Computed values

With PBEsol, we obtain for wurtzite InN a N-In bond length (4 nearest In atoms) of 2.16 Å.